Calculated properties

HSE06 hybrid DFT predicts that Mn2SiO4 (space group Pnma) has a calculated E$_g$ (direct) of 3.80 eV. r2SCAN meta-GGA gives the Mn-Ni compound MnNi$_5$ (space group #65) an incompressibility of 197 GPa. r2SCAN meta-GGA predicts that double perovskite Ca$_2$MgWO$_6$ has a depth of the electron polaron state below the conduction band minimum of 1.49 eV, an electron self-trapping energy of 0.53 eV and a small electron polaron binding energy on a metal or metalloid site of 0.53 eV. r2SCAN+rVV10 gives the (001) facet of Cu$_2$ZnSnSe$_2$S$_2$ (space group #42) a surface formation energy of 0.5 J m⁻². HSE06 hybrid DFT gives the mercury gallium selenide HgGa$_2$Se$_2$ (space group #166) a calculated E$_g$ (direct) of 1.73 eV and a calculated electronic band gap E$_g$ with SOC included of 1.69 eV. HSE06 hybrid DFT predicts that YCr(BO$_3$)$_2$ (space group #148) has a V/N of 10 Å³/atom. a hydrogen-like model (on r2SCAN's band mass) predicts that the $\mathrm{In_{Sn}}$ defect in beryllium zinc tin arsenide BeZnSn$_2$As$_4$ (space group #82) (remark: a hydrogen-like estimate) has an energy separation between the deepest defect level and the nearest band edge of 0.03 eV and an indium acceptor depth relative to the valence band edge of 0.03 eV. DFT (PBEsol) predicts that the Mn-Fe-Co-Al compound Mn$_9$FeCo$_8$Al$_{18}$ (space group #12) has a V/N of 12 Å³/atom. r2SCAN meta-GGA predicts that the bismuth magnesium vanadium oxide BiMg$_2$VO$_6$ (space group #63) has a formation enthalpy of -2.5 eV atom⁻¹. r2SCAN meta-GGA gives Zr$_2$SiAsPo$_2$ (space group #115) a density ρ of 7.63 g/cc, a decomposition energy (negative if stable) of 49 meV/atom, a cohesive energy E$_c$ of 4.68 eV atom⁻¹ and a DOS at E$_F$ of 0.23 per eV per atom. r2SCAN meta-GGA predicts that TmAlO3 (space group Pnma) has a V/N of 10 Å³/atom. r2SCAN meta-GGA gives Zr$_{27}$PTe$_{26}$ (space group #187) a magnetic moment per atom of 0.0 μ_B/atom. r2SCAN meta-GGA predicts that CaRh6SiAs3 (space group P-6m2) has a G-modulus of 78 GPa and an E-modulus of 205 GPa. RPBE gives the (102) facet of stannite-type Cu$_2$FeGeSe$_4$ (slab: large) a H adsorption energy (RPBE) of 0.378 eV. r2SCAN meta-GGA gives the (100) facet of Cu-Au compound Cu$_3$Au$_2$ (space group #83) a surface formation energy of 1.3 J m⁻². When Cu0.6Au0.4 (alloy) is measured, the mean surface energy is 0.93 J/m² (1123 K). r2SCAN meta-GGA predicts that rosiaite-type CaSb$_2$O$_6$ has an elongation of the Wulff shape of 1, a degree of flatness of the equilibrium particle shape of 1.43, a Wulff area fraction of the main facet family of 84 %, an area-weighted mean surface energy from the Wulff construction of 1.056 J m⁻², a 5 nm particle formation energy of -1.952 eV atom⁻¹ and a Wadell sphericity of the Wulff polyhedron of 0.89.